Computed values

| crystal | symmetry | system | theory | remark | result |
|---|---|---|---|---|---|
| HfZrPdS6 | P1, #1 | under biaxial strain of +2% in the (010) plane | HSE06+D3 | - | longest Pd–neighbour distance in the first coordination sphere 2.374 Å; out-of-plane strain ε⊥ for the (010) orientation -3.821 % |
| Ta2MoO8 | Cmm2, #35 | shear strain of +2.25% between the [010] and [001] directions | r2SCAN | doubtful: the cells may differ in a second way, such as a distortion that only some of them made, so their differences needn't come from the stated change | hole effective mass mh* harmonically averaged over directions 2.500 m0; strain energy Es 0.685 meV/atom |
| HfVO4 | I41md | +1.5% uniaxial strain along [100], other dimensions held | PBEsol | - | density of states within about 0.4 eV of the Fermi energy 0.364 states/eV per atom; spin polarisation in the vicinity of the Fermi level 94.36 %; largest on-site spin moment 1.001 μB; strain energy Es 3.137 meV/atom; uniaxial stress (tension positive) 6.405 GPa |
| BaAl2Ga2O7 | P6_3/m, #176 | - | r2SCAN | - | average volume per atom 12.2 Å^3/atom |